Within r²SCAN, cleavage on the (0001) plane of ZrB2 (space group P6/mmm) (AlB2-type structure, cut between atomic planes 1.78 Å apart, with Zr outermost on one side and B on the other) (remark: r2SCAN probably overstates the clean faces' magnetism) is found to have a largest atomic magnetic moment (at a rigid opening of 1.9 Å) of 0.15 μB, a largest atomic magnetic moment (at a rigid opening of 2.6 Å) of 0.36 μB, a largest atomic magnetic moment (at a rigid opening of 3.6 Å) of 0.39 μB and a largest atomic magnetic moment (rigidly separated, far apart) of 0.37 μB.
Within PBE0-D3(BJ)//ωB97X-D3(BJ), the dissociative attachment of a free electron to BBr$_2$I (gas phase, products BBr$_2$⁻ and I) (remark: not checked against measurements) is found to have a thermochemical threshold energy at 0 K of 1.93 eV.
Within scalar-relativistic ωB97M-V, an isolated neutral Ni–Ge atom pair (state: lowest found, energy reference: free atoms) (remark: not checked against measurements) is found to have an interaction energy (2 Å apart) of -1.734 eV.
Within rev-vdW-DF2, adsorbed SiHF$_3$ on Ni/Si-terminated NiSi(111) (remark: this method missed its lab check) is found to have an adsorption energy (negative if bound) of -0.24 eV and a formation energy (against HF(g), SiH4(g) and H2(g)) of -4.15 eV.
Within RPBE ΔSCF on r2SCAN+rVV10 geometries, a surface Mo atom (bonded to H and 10 Mo, and to C and Ga of the adsorbate; 0.2 Å above the adsorbate-free surface's top heavy atom) beside reacted GaEt3 (split into C4H10Ga (on Mo) and C2H5 (on Mo)) on adsorbate-free Mo(110) (adsorbate coverage of 0.89 per nm²) (remark: its lab check passed, but had no case like this; other products may be lower) is found to have a core-level Mo 3d5/2 binding energy (from the Fermi level, calibrated to one measured line) of 227.95 eV and a core-level Mo 3d5/2 binding-energy shift (relative to the substrate's own line) of 0.05 eV.
Within r²SCAN, Ti on Be's site in wurtzite BeO (space group P63mc) (remark: this charge state isn't settled) is found to have a distance from the Ti atom to its nearest neighbour, O (charge -2) of 2.00 Å and a displacement of the Ti atom from the lattice site (charge -2) of 0.22 Å.
The reaction MoCl5 → MoCl4* + Cl* at a full inhibitor layer of ethanol (bound by EtOH + OH* → C2H5O* + H2O; 5.9 per nm²), less one molecule per cell, on amorphous HfO$_2$ with 6.7 OH per 100 Å² of surface (supercell area of 1.19 nm²) was studied in r2SCAN+rVV10 (remark: not checked against measurements; its electronic state is in doubt; one patch of a glass that a learned potential made), where its activation barrier (from the adsorbed state) equals 1.76 eV.
LiPtIn2 (space group Fm-3m) (r2SCAN structure) was studied in LAK + Boltzmann transport with a constant mean free path (remark: not checked against measurements), where its transverse orbital magnetoresistance Δρ/ρ (averaged over three axes, with field times mean free path at 100 T nm) equals 1.1 %, its transverse orbital magnetoresistance Δρ/ρ (averaged over three axes, with field times mean free path at 1000 T nm) equals 24 %, its longitudinal orbital magnetoresistance Δρ/ρ (averaged over three axes, with field times mean free path at 100 T nm) equals 0.68 % and its longitudinal orbital magnetoresistance Δρ/ρ (averaged over three axes, with field times mean free path at 1000 T nm) equals 18 %.
Within ωB97M-V//r2SCAN+rVV10 with a CCSD(T) cluster correction, the etch step (*Si)2(*SiH)SiH + HF(g) + HF(g) → (*Si)2(*SiH)SiF + HF(g) + H2(g) (HF replacing H, with a second HF as the proton's relay) on mono-H-terminated Si(100)-(2×1) (one H bonded to each dimer atom) (cell area 1.18 nm²) (remark: not checked against measurements) is found to have a co-adsorption energy of both molecules before reaction (negative if bound) of -0.45 eV, a reaction energy (from the separated reactants to the separated products) of -0.91 eV, a reaction energy (from the separated reactants to the adsorbed products, before desorption) of -1.32 eV and a desorption energy of both gaseous products of 0.41 eV.
W2OsB2 (space group Pnnm) (r2SCAN structure, axes c < a < b) was studied in HSE, where its ballistic conductance per area (across the (111) plane) equals 0.578 ×10¹⁵ S/m².
Within rev-vdW-DF2, the band of the C-C stretch of CH bonded to two C and Hf (the higher in wavenumber of 2 such; 2 modes per cell) at the reacting site after the step O-H* + O-Hf(C5H5)(NMe2)2* → (O)2Hf(C5H5)(NMe2)* + HNMe2 (earlier: HfCp(NMe2)3 binds at O-H and loses NMe2 as HNMe2) on SiO$_2$ (amorphous, surface OH: 4.1 nm⁻²) (simulation cell of 1.5 nm²) (remark: not checked against measurements; one small patch, and a learned potential made the glass; the product may have lower forms) is found to have an infrared intensity (per cell, field normal to the surface) of 0.0 km/mol.
Within r2SCAN+rVV10, the AcBbA BcCaB → AcBbA CaAbC sliding pathway of bilayer α-In$_2$Se$_3$ with its four-coordinate sides face to face (P$_⊥$ = 8 GPa, sites bottom → top, anions uppercase) (remark: not checked against measurements) is found to have a magnitude of the electrostatic potential step across a lone α-In2Se3 layer on this lattice of 1.364 V.
A (553)-oriented surface of iridium (space group Fm$\bar{3}$m) (unreconstructed (111) vicinal) was studied in GGA-PBEsol (remark: not checked against measurements), where its work function equals 5.41 eV. Experiment gives Ir (fcc, Fm-3m) a work function of 5.27 eV.
silicon nitride (space group P6$_3$/m) (β-Si$_3$N$_4$ prototype, stretched along [0001] with all other strains free to relax) was studied in GGA-PBEsol, where its true tensile stress (at 23.8% tensile strain) equals 51.6 GPa, its true tensile stress (at 24.4% tensile strain) equals 51.0 GPa and its true tensile stress (at 25% tensile strain) equals 49.5 GPa.
the oxidation of the Si-Si linkage in Si(SiH$_3$)(OH)F-SiH$_3$ (a molecular model of silicon) in aqueous media with H$_2$O$_2$ as the oxidant (stepwise oxidation mechanism, 3 additional explicit waters, etchant concentration 1 mol/L) was studied in r2SCAN-D4/SMD//B3LYP-D4 (remark: this method missed its lab check), where its Gibbs energy barrier at 25 °C (largest rise from the reactants or any minimum reached first) equals 38.2 kJ/mol and its log10 of the Eyring rate per bond in s⁻¹ (25 °C, 1 mol/L of etchant) equals 6.1.
Within ωB97M-V//ωB97X-D3(BJ), the gas-phase ion-pair dissociation e⁻ + SnHI$_3$ → SnHI$_2$⁺ + I⁻ + e⁻ (remark: not checked against measurements) is found to have a thermochemical threshold energy at 0 K of 7.10 eV.